According to rev-vdW-DF2, the RuAl(110) slab with one Zr atom substituted at the Ru site 2.1 Å below its Al/Ru-terminated surface has a height of Zr above the clean surface's top atoms of -1.81 Å, a displacement of Zr from the lattice site of 0.30 Å, a distance from Zr to the nearest Ru of 2.59 Å, a distance from Zr to the nearest Al of 2.76 Å, a Bader charge of Zr of 1.18 e and a largest displacement of a host atom of 0.52 Å.